Computed values

We ran r2SCAN meta-GGA on B2O3-II and found that its average sound velocity vm is 8.10 km s⁻¹, its max. P-wave velocity VP over all directions is 12.88 km s⁻¹, its slowest speed of sound in any crystal direction is 6.64 km s⁻¹, its characteristic acoustic impedance of the polycrystalline material is 35.3 MRayl and its minimum lattice thermal conductivity at 300 K (Cahill model) is 1.92 W/(m K).

When Y2Si7O2 [R-3m] is calculated with r2SCAN meta-GGA, the average sound velocity vm is 4.86 km s⁻¹, the max. P-wave velocity VP over all directions is 7.90 km s⁻¹, the slowest speed of sound in any crystal direction is 4.08 km s⁻¹, the characteristic acoustic impedance of the polycrystalline material is 24.8 MRayl and the minimum lattice thermal conductivity at 300 K (Cahill model) is 1.07 W/(m K).